We ran r2SCAN on AlSr2LiGe2 [No. 44] and found that its magnetic moment per atom is 0.00 Bohr magnetons per atom.

When Be2Pt2La [No. 70] is calculated with r2SCAN, the magnetic moment per atom is 0.00 Bohr magnetons per atom.

When Eu2IBrF2 [Pmma] is calculated with r2SCAN+rVV10, the magnetic moment per atom is 2.33 Bohr magnetons per atom.

When KCaO8 [No. 45] is calculated with r2SCAN (remark: the magnetic order is undecided), the magnetic moment per atom is 0.10 Bohr magnetons per atom.

We ran r2SCAN on Au4Al [P4/mnc] and found that its magnetic moment per atom is 0.00 Bohr magnetons per atom.

We ran r2SCAN on LuCN2F [No. 47] and found that its magnetic moment per atom is 0.00 Bohr magnetons per atom.

When CeTl2NaF6 [No. 225] is calculated with r2SCAN+U (remark: the magnetic order is undecided), the magnetic moment per atom is 0.10 Bohr magnetons per atom.

When LaPtIn [P-62m] is calculated with r2SCAN, the magnetic moment per atom is 0.00 Bohr magnetons per atom.

We ran r2SCAN on ZnAg2Na2Te3 [No. 186] and found that its magnetic moment per atom is 0.00 Bohr magnetons per atom.

We ran r2SCAN+rVV10 on Cu2SeS3 [Pm] and found that its magnetic moment per atom is 0.00 Bohr magnetons per atom.

When montroseite VO2H is calculated with r2SCAN+U, the magnetic moment per atom is 0.50 Bohr magnetons per atom.

We ran r2SCAN+U+rVV10 on Tl3FeCl5 [I422] and found that its magnetic moment per atom is 0.00 Bohr magnetons per atom.

When Fe8MnLi6O16 [No. 1] is calculated with r2SCAN, the magnetic moment per atom is 0.16 Bohr magnetons per atom.

We ran r2SCAN+rVV10 on LiNaTe [No. 62] and found that its magnetic moment per atom is 0.00 Bohr magnetons per atom.

We ran r2SCAN+U on Cr3AlLi4O8 [No. 10] and found that its magnetic moment per atom is 0.00 Bohr magnetons per atom.

We ran r2SCAN on CuBiCs2I6 [No. 160] and found that its magnetic moment per atom is 0.00 Bohr magnetons per atom.